Calculated properties

crystal, space group, system, theory, remark, calculated electronic band gap [eV]
Ba6GeN2Te, #187, "ε_biax = +1% in the (0001) plane, all other strains zero", HSE06@PBE, "doubtful: the k-points may have missed a band edge, or a crossing of bands", 0.7